Calculated properties

Q: What does PBE give for monoclinic CuAl4(001) surface [C2/m] (5.9 Å film)?
A: The surface formation energy is 1.00 J/m².

Task: estimate the r2SCAN result for trigonal MoSi3C4(11-20) surface [P3m1] (7.7 Å film) (remark: doubtful: it includes the strain energy of another functional's geometry).
Answer: surface formation energy 2.43 J/m²

Task: estimate the optB88-vdW result for rhombohedral CdZn4Se3Te2(11-20) surface [R3m] (8.3 Å film) (remark: doubtful: it includes the strain energy of another functional's geometry).
Answer: surface formation energy 0.38 J/m²

Task: estimate the r2SCAN result for the (001) surface of Ni2Cu3 [C2/m] (7.9 Å film).
Answer: surface formation energy 2.56 J/m²

Task: estimate the MACE-MPA-0 (machine-learned potential) result for tetragonal WMoGeSi3(110) surface [P4mm] (4.6 Å film).
Answer: surface formation energy 1.74 J/m²

Q: What does WC give for vacancy-ordered double perovskite rubidium hexachlorotitanate(111) surface [Fm-3m] (5.9 Å film)?
A: The surface formation energy is 0.08 J/m².

When Ti (phase not stated) is measured, the mean surface energy is 1.69 J/m² (solid-vapor, at the melting point).
Q: What does MACE-MPA-0 (machine-learned potential) give for the (0001) surface plane of hexagonal titanium (Ti) [P6/mmm] (10.4 Å film)?
A: The surface formation energy is 2.39 J/m².

Task: estimate the PBE result for the (110) surface of HfSiO4 [F-43m] (8.7 Å film).
Answer: surface formation energy 1.52 J/m²

When the (10-10) surface of SiO2 (P3121) is measured, the surface energy is 1.03 J/m² (quartz, (10-10) face).
Q: What does r2SCAN give for α-quartz silicon dioxide(10-10) surface [P3121] (7.2 Å film)?
A: The surface formation energy is 2.75 J/m².

Task: estimate the LDA result for monoclinic Ni3Sn4(001) surface [C2/m] (15.3 Å film) (remark: doubtful: it includes the strain energy of another functional's geometry).
Answer: surface formation energy 1.16 J/m²

Task: estimate the EAM (force field) result for rhombohedral AgAl(11-20) surface [R-3m] (8.9 Å film).
Answer: surface formation energy 1.12 J/m²

Q: What does PBE give for the (100) surface plane of orthorhombic tantala (Ta2O5) [Cmmm] (5.8 Å film)?
A: The surface formation energy is 0.63 J/m².

Q: What does PBE give for trigonal PdNi2(11-20) surface [P-3m1] (5.3 Å film)?
A: The surface formation energy is 1.81 J/m².

Q: What does PBEsol give for tetragonal NiW(110) surface [P4/mmm] (5.6 Å film)?
A: The surface formation energy is 3.25 J/m².

Task: estimate the PW91 result for B1 zinc(II) oxide(001) surface (6.4 Å film) (remark: doubtful: it includes the strain energy of another functional's geometry).
Answer: surface formation energy 0.53 J/m²

Task: estimate the PBE result for the (100) surface plane of tetragonal hafnia (HfO2) [P42/nmc] (3.6 Å film).
Answer: surface formation energy 0.84 J/m²